Simulation summary

the reaction HCOOH* → HCO* + OH* on Ir(111) precovered with 1.9 (Cp) per nm², 1.61 nm² cell
functional: RPBE//rev-vdW-DF2
remark: not checked against measurements; the layer has a lower arrangement that the search missed
reaction energy relative to isolated adsorbed species, without coadsorbate interactions: 0.13 eV

amorphous In-Zn mixed oxide with a molar In-to-Zn ratio of 2:1, metal with a share of the trapped electrons at an O vacancy (charge 0)
functional: LAK ΔSCF on r2SCAN geometries
remark: not checked against measurements; a learned potential made the glass; some sites may ionize in a larger cell; some sites aren't minima in HSE06; some sites include a lasting rearrangement of the glass
In 3d core-level shift (CLS) averaged over 34 In sites and referenced to the mean In binding energy in the defect-free film: -0.33 eV
In 3d XPS binding-energy shift from the element's average in the defect-free film (lowest of 34 sites occupied by In): -1.04 eV
In 3d binding energy minus its mean over In atoms in the defect-free film, highest of 34 sites where the atom in question is In: 0.21 eV
1σ spread of the In 3d core-level binding-energy shift over 34 sites where that atom is In: 0.30 eV
mean In 3d binding energy of the 9 sites bound to 3 O minus that of all In atoms in the defect-free film: -0.22 eV
mean In 3d binding energy of the 22 sites bound to 4 O minus that of all In atoms in the defect-free film: -0.36 eV

loss of one H atom from adsorbed H2O2 to the Rh(111) surface, leaving OOH* and H*, at a CO precoverage of 9.9 per nm², 1.01 nm² cell
functional: r2SCAN+rVV10//rev-vdW-DF2
remark: the same calculation in rev-vdW-DF2 missed its lab check on clean surfaces' barriers; an adsorbed state may be short-lived; the slab's lower magnetic state isn't used
reverse barrier referenced to the products adsorbed separately: 0.70 eV

HCOOH* → HCOO* + H* step on the (0001) facet of Ru precovered with 1.3 DMBD per nm², 1.59 nm² cell, dmbd: 2,3-dimethylbutadiene
functional: rev-vdW-DF2
remark: this method missed its lab check on clean surfaces' barriers; the clean surface's cell may differ in width
transition-state energy relative to that on the clean surface, both referenced to the gas phase: -0.08 eV

Cu (Fm-3m), Br atom adsorption on the (111) surface, unreconstructed, with the A step (close-packed, with a square microfacet), on the vicinal (557) surface with terraces 12.4 Å wide, one Br per 7.6 Å of step, with Br in the terrace's middle, in an hcp hollow, bonded to 3 Cu of the terrace
functional: DFT (PBEsol)
remark: not checked against measurements
ΔE vs. lowest-energy terrace site: 0.04 eV

wurtzite AlN (P63mc), Ca on Al's site next to Ge on Al's site, charge -1, spin 1/2, about C1 symmetry, nucleus: Al with 4 N at 1.81 to 1.92 Å, 3.28 Å from the atom with the most spin
functional: HSE06 hybrid DFT
remark: this charge is never the stable one; the isotropic part lacks core polarization
smallest-magnitude principal value of the ²⁷Al hyperfine tensor: 13.7 MHz
intermediate-magnitude principal component of A(²⁷Al): 14.1 MHz
aluminum-27 A-tensor principal value with the largest magnitude: 18.8 MHz

amorphous Ga-Zn mixed oxide with a molar Ga-to-Zn ratio of 1:2, O atom (bonded to 1 Ga and 2 Zn; 3.57 Å from the defect) at interstitial H (charge +1; as a hydroxyl; nearest metals Zn at 2.4 Å, Zn at 2.5 Å, Zn at 2.6 Å, Zn at 3.2 Å and Zn at 3.2 Å)
functional: LAK on r2SCAN geometries
remark: such values missed their lab check; a learned potential made the glass
NQCC C_Q for ¹⁷O: -3.28 MHz

gas-phase formation of WH2(O)2 and AlH2Cl from WH(O)2Cl and AlH3 via ligand exchange
functional: PBE0-D3(BJ)//ωB97X-D3(BJ)
remark: not checked against measurements
singlet TS enthalpy at 298 K with respect to the isolated reactants (step 1 of 2): -90.0 kJ mol⁻¹

fluorinated m-HfO2(-111) at a coverage of 18.3 F atoms nm⁻², F atom (bonded to C, and to Hf of the surface) of intact adsorbed CHF3, coverage 0.76 per nm²
functional: r2SCAN on r2SCAN+rVV10 geometries
remark: the surface is metastable, as it has a lower form
ground-state QTAIM charge of F: -0.68 e
Bader charge on core-ionised F, counting the hole's positive charge: 0.04 e
extra electrons in the adsorbate's Bader volumes with the core hole relative to the ground state (overestimate of charge transfer): 0.07

CH3CCH2 on the mixed silicon/titanium-terminated Ti5Si3 (0001) surface
functional: RPBE//rev-vdW-DF2
remark: the same calculation in rev-vdW-DF2 missed its lab check; the program warned about an electronic state; some starts fell apart, so it may be short-lived
formation energy w.r.t. CH4(g) + H2(g): 2.47 eV

4-layer GaS stack in AbbA BccB CaaC BccB stacking order, sites lettered from the bottom, anions in capitals
functional: r2SCAN+rVV10
remark: not checked against measurements
ΔV (electrostatic potential averaged over atomic sites, layer 2 − layer 1, counted from the bottom): -4.1 mV
areal density of electrons transferred upward from layer 1 to layer 2: 0.49 ×10¹² cm⁻²
ΔV (electrostatic potential averaged over atomic sites, layer 3 − layer 2, counted from the bottom): -10.7 mV
areal density of electrons transferred upward from layer 2 to layer 3: 0.52 ×10¹² cm⁻²
ΔV (electrostatic potential averaged over atomic sites, layer 4 − layer 3, counted from the bottom): 4.5 mV
areal density of electrons transferred upward from layer 3 to layer 4: -0.50 ×10¹² cm⁻²

Ni2Si (Pnma), Cr in an interstitial position
functional: PBEsol on r2SCAN geometries
remark: not checked against measurements; it pushes an atom of Ni off its site
dissolution energy of Cr, referenced to bulk Cr: 3.98 eV

vacancy on the Ga site near the interface of Al2O3 and As-terminated In0.5Ga0.5As (001), 5.4 Å into the In0.5Ga0.5As from interface 1, the upper As-terminated (001) face of In0.5Ga0.5As against Al2O3, at a site bonded to 4 As
functional: HISS
remark: one site in one model; a metastable level in HSE06; the same calculation in HSE06 missed its lab check
ε(-2/-3) − E_VBM, In0.5Ga0.5As: 0.74 eV

one Se atom on free-standing graphene with a trivacancy, at the transition state for passing through
functional: r2SCAN+rVV10
remark: bonds of the sheet break open
total magnetic moment: 2 μB

reaction Al(C2H5)* → Al* + C2H5* on Al-terminated D023-ZrAl3(110)
functional: rev-vdW-DF2
r(Al···C) of the scissile bond in the transition structure: 2.36 Å
modulus of the imaginary harmonic frequency of the transition structure on a rigid slab: 161 1/cm
net charge on the adsorbate at the saddle point (Bader partitioning): -0.51 e
E_ZPE(TS) − E_ZPE(IS): -0.05 eV

non-crystalline In–Ga–Zn oxide with [In]:[Ga]:[Zn] = 1:2:1, Zn atom (neighbours O at 1.94, 1.96 and 2.05 Å; H at 1.66 Å; nearest metal Ga at 2.91 Å; 1.66 Å from the defect) at an O vacancy holding one H (charge +1; as H on metal; the missing O was bonded to 1 In and 2 Zn; nearest metals Zn at 1.9 Å, In at 1.9 Å, Zn at 1.9 Å, Ga at 3.5 Å and Ga at 3.7 Å)
functional: HSE06 on r2SCAN geometries
remark: such values missed their lab check; a learned potential made the glass; includes a lasting rearrangement of the glass
nuclear quadrupole coupling constant C_Q of ⁶⁷Zn: 34.7 MHz
EFG tensor asymmetry: 0.23

ZrSiO4 (I41/amd), substitutional P on the Si site adjacent to substitutional Y on the Zr site, in its lowest form at each charge
functional: DD-r2SCAN
remark: the pair may not be bound; its two charges lie on unlike sites or axes; not checked against measurements
trap level Et − Ev (0/-2): 6.77 eV
pressure coefficient of ε(0/-2) − EV: 23 meV/GPa
∂(E_CBM − ε(0/-2))/∂P: 4 meV/GPa

slab model of the orthorhombic Pbcn Hf0.5Zr0.5O2 (110) surface (free-standing, 4 cation layers), indexed on a 5.0 × 5.7 × 5.2 Å cell, Hf and Zr in alternate planes, with 2 H2O taken up on each face per 39 Å² cell
functional: r2SCAN+rVV10
remark: not checked against measurements
⟨d_bond⟩ in cation layer 1 from the surface (both faces averaged): 2.086 Å
⟨d_bond⟩ in cation layer 2 from the surface (both faces averaged): 2.090 Å

interstitial H atom beneath the Pd(111) surface, the most weakly bound atom of an adsorbed layer of 10.1 H atoms/nm² (6 per cell), with the others left on the surface, most stable site 2.15 to 4.3 Å deep
functional: rev-vdW-DF2
wavenumber ν̃ of the lowest of three localised hydrogen vibrations in a static lattice: 329 1/cm
middle of the three vibrational frequencies of H (host atoms fixed): 337 1/cm
frequency ν of the stiffest of the three localized H modes with the host held fixed: 341 1/cm

gas-phase reaction IrCl3 + N2H4 → Ir(NH2NH)Cl2 + HCl
functional: r2SCAN-D4//ωB97X-D3(BJ)
remark: the same calculation in ωB97M-V missed its lab check on activation energies; strong spin-orbit coupling is left out
enthalpy of the transition state at 298 K relative to the separated reactants for step 2 of 2 on the triplet pathway: -86.2 kJ mol⁻¹

amorphous Ga-Zn mixed oxide with a molar Ga-to-Zn ratio of 5:1, O atom (bonded to 3 Ga; 3.39 Å from the defect) at an O vacancy holding one H (charge -1; as H on metal; the missing O was bonded to 3 Ga; nearest metals Ga at 1.8 Å, Ga at 1.8 Å, Ga at 2.5 Å, Ga at 3.4 Å and Ga at 3.7 Å)
functional: LAK on r2SCAN geometries
remark: such values missed their lab check; a learned potential made the glass; metals trap two of the electrons
NQCC C_Q for ¹⁷O: 4.42 MHz

hydrogen interstitial defect in amorphous In-Si-Zn oxide of metal composition In:Si:Zn = 3:1:2, 145-atom sample no. 3
functional: HISS + transition-state theory with r2SCAN prefactors
remark: a learned potential made the glass; the activation energy is too high, to judge by measurements on In-Ga-Zn oxides
lg(D / cm² s⁻¹) at 100 °C for q = +1: -17.3
lg(D / cm² s⁻¹) at 200 °C for q = +1: -14.1
lg(D / cm² s⁻¹) at 300 °C for q = +1: -12.0
lg(D / cm² s⁻¹) at 400 °C for q = +1: -10.5

β-Ga2O3 (C2/m), Li on Ga's site next to interstitial H, on the Ga site with 4 O neighbours at a mean 1.84 Å, net spin 2 μB at charge +1 and 1 μB at charge 0
functional: r2SCAN meta-GGA
remark: from an extrapolated curve; such barriers missed their lab check, and real ones can be far lower
Marcus electron-capture barrier, q = +1: 1.14 eV

amorphous In-Zn mixed oxide with a molar In-to-Zn ratio of 1:2, O atom (bonded to 1 In and 3 Zn at 1.96 to 2.21 Å), defect-free, quenched sample 5
functional: r2SCAN with semicore states
remark: such values missed their lab check; a learned potential made the glass
NQCC C_Q for ¹⁷O: -1.87 MHz

m-ZrO2, substitutional Sr on the Zr site adjacent to an O vacancy defect, charge -1, spin 1/2, on the O site with 3 Zr at a mean 2.09 Å, about C1 symmetry, nucleus: O with 4 Zr at 2.17 to 2.30 Å, 2.18 Å from the atom with the most spin
functional: HSE06 hybrid DFT
p-projected spin magnetization within the atom's PAW sphere: 0.009 electrons

TiSi (Pnma), vacancy-mediated Au diffusion, on Si's site, paired with a vacancy of Si, axes b < c < a
functional: optB86b-vdW on r2SCAN geometries
remark: not checked against measurements
vacancy–solute binding energy, positive for attraction: 0.10 eV

Si(100)-(2×1), with one H on each dimer atom, band of the Si-H stretch of SiH bonded to three Si (the higher in wavenumber of 2 such; one mode per cell) at the reacting site after the step Si-H* + Hf(MeCp)2Me(OMe) → Si-Hf(MeCp)2(OMe)* + CH4, 1.2 nm² cell
functional: DFT (PBEsol)
remark: the product may have lower forms
band position (harmonic approximation): 2126 1/cm

amorphous Si3N4 with 4.3 F and 4.3 NH per nm², N atom (bonded to 2 C and Hf, and to Si of the surface) of intact adsorbed Hf(NMe2)4, coverage 0.86 per nm²
functional: HSE06 ΔSCF on r2SCAN+rVV10 geometries
remark: its lab check passed, but had no case like this; one small patch, and a learned potential made the glass; the surface is metastable, as it has a lower form
N 1s BE (vs. E_vac of the adsorbate-free surface, one-point calibration to experiment): 403.90 eV
N 1s core-level shift with respect to the substrate line: 0.99 eV

α-cristobalite SiO2(101) with 4.9 Q³ silanols/nm², O atom (in C12H29O4Zr; bonded to H, C and Zr; donating an H bond to O) of reacted Zr(OiPr)4 (turned into C12H29O4Zr (with H from the slab, on O)), coverage 0.61 per nm²
functional: r2SCAN on r2SCAN+rVV10 geometries
remark: other products may be lower
ground-state QTAIM charge of O: -1.23 e
Bader charge on core-ionised O, counting the hole's positive charge: -0.80 e
extra electrons in the adsorbate's Bader volumes with the core hole relative to the ground state (overestimate of charge transfer): 0.09

amorphous In-Zn mixed oxide with a molar In-to-Zn ratio of 5:1, O atom (neighbours Zn at 1.94 Å (which has 4 O), In at 2.05 Å (5 O), In at 2.20 Å (6 O), In at 2.27 Å (6 O)), defect-free, quenched sample 7, 1 eV broadening, energy scale calibrated to ZnO's measured peak
functional: r2SCAN with half a core hole
remark: not checked against measurements; a learned potential made the glass
σ_peak (O K-edge absorption, 1st of 3 peaks): 0.97 Mb
maximum cross-section σ_max of O K-edge absorption peak 2 of 3: 0.87 Mb
σ_peak (O K-edge XAS, peak 3 of 3): 0.50 Mb

alpha-quartz GeO2 (P3121), Hf on Ge's site next to a vacancy of Ge, charge -1, spin 1/2, about C1 symmetry, nucleus: Hf with 6 O at 1.97 to 2.57 Å, part of the defect, 2.57 Å from the atom with the most spin
functional: HSE06 hybrid DFT
spin density integrated over the atom's Voronoi cell: -0.003 electrons
d contribution to the site's PAW-sphere spin magnetisation: -0.002 electrons

bare Si0.5Ge0.5(100), with buckled dimers (p(2×2)), etch step (*Ge)2(*SiCl)GeCl → (*Ge)2GeCl2 + *Si (Cl moving from its neighbour; once the site has reacted with 1 Cl2), 1.22 nm² cell
functional: r2SCAN+rVV10
remark: one random arrangement of the alloy
Ge-Cl distance at the transition state (a bond that the reaction forms): 2.27 Å
silicon–chlorine separation in the transition state for the bond that breaks: 2.90 Å